Simulation summary

r2SCAN on r2SCAN+rVV10 geometries predicts that a C atom (in C7H11HfO2; bonded to 3 H and C) of the adsorbed product of the step O-Hf(MeCp)2(OMe)* + H2O → O-Hf(MeCp)(OH)(OMe)* + MeCpH (earlier: Hf(MeCp)2Me(OMe) binds at O-H and loses Me as CH4) on α-cristobalite SiO2(101) surface with 4.9 single silanol groups per nm² (surface coverage 0.61 nm⁻²) (remark: the product may have lower forms) has a Bader charge of C (ground state) of 0.02 e, a Bader charge of C (with the core hole, counting its charge) of -1.12 e and an adsorbate's gain of Bader electrons with the core hole (which overstates the charge transfer) of 0.04. r2SCAN on r2SCAN+rVV10 geometries gives a C atom (in C2H6Si; bonded to 3 H and Si, and to Mo of the surface) of the adsorbed product of the step SiMe3* → SiMe2* + Me* (earlier: SiMe3(NMe2) dissociates at its bond to NMe2) on clean Mo(110) surface (surface coverage 0.89 nm⁻²) (remark: the product may have lower forms) a Bader charge of C (ground state) of -0.66 e, a Bader charge of C (with the core hole, counting its charge) of -1.38 e and an adsorbate's gain of Bader electrons with the core hole (which overstates the charge transfer) of 0.71. r2SCAN on r2SCAN+rVV10 geometries predicts that a C atom (in C2H6B; bonded to 3 H and B) of reacted BMe3 (split into C2H6B (on Ir) and CH3 (on Ir)) on clean Ir(111) surface (surface coverage 0.98 nm⁻²) (remark: other products may be lower) has a Bader charge of C (ground state) of -0.60 e, a Bader charge of C (with the core hole, counting its charge) of -1.33 e and an adsorbate's gain of Bader electrons with the core hole (which overstates the charge transfer) of 0.57. r2SCAN on r2SCAN+rVV10 geometries predicts that a C atom (bonded to H, C and N; C-C 1.36 Å, C-N 1.37 Å) of intact adsorbed imidazole on Ru(0001)-(2×2) with 0.25 ML of O in hcp sites (surface coverage 0.99 nm⁻²) has a Bader charge of C (ground state) of 0.24 e. r2SCAN on r2SCAN+rVV10 geometries predicts that a C atom (bonded to H, C and N; one of 2 alike) of intact adsorbed 1,3-dimethylimidazol-2-ylidene on Cl-terminated Si(100)-(2×1) (one Cl per dimer atom) (surface coverage 0.85 nm⁻²) (remark: a bond of the surface opens; less sure, as electrons probably drifted into a level that the hole pulls down) has a Bader charge of C (with the core hole, counting its charge) of -0.76 e and an adsorbate's gain of Bader electrons with the core hole (which overstates the charge transfer) of 0.25. r2SCAN on r2SCAN+rVV10 geometries predicts that a C atom (bonded to 3 H and C; one of 2 alike) of intact adsorbed AlMe2(OiPr) on amorphous Al2O3 with a surface OH density of 7.2 nm⁻² (surface coverage 0.90 nm⁻²) (remark: one small patch, and a learned potential made the glass; the surface is metastable, as it has a lower form; a bond of the surface opens) has a Bader charge of C (ground state) of 0.02 e, a Bader charge of C (with the core hole, counting its charge) of -1.10 e, an adsorbate's gain of Bader electrons with the core hole (which overstates the charge transfer) of 0.07 and a range of the initial-state C 1s shifts over the like atoms (highest less lowest) of 0.07 eV.